optB88-vdW on rev-vdW-DF2 geometries gives an ordered monolayer of the amine C8H19N (R-NH2 → RNH2*, R = octyl) on unmodified copper (111) (4.55 molecules per nm², 1 per cell) (remark: this kind of calculation missed its lab check; such changes were mostly too negative; noisy by about 0.05 eV) a ΔWF upon coating of -2.76 eV. rev-vdW-DF2 gives an ordered monolayer of the phosphonic acid C11H25O3P (R-PO(OH)2 → RPO3H* + ½ H2, R = undecyl) on unmodified molybdenum (110) (4.09 molecules per nm², 2 per cell) (remark: this kind of calculation missed its lab check; such changes were mostly too negative) a ΔWF upon coating of -2.36 eV.